{"formula": "Sc2GaAl", "sg": "Cmmm", "case": "+0.8% biaxial strain in the (100) plane", "xc": "optB86b-vdW", "density of states within about 0.2 eV of the Fermi level [states/eV per atom]": 0.625, "mean Fermi velocity [10⁵ m/s]": 3.092}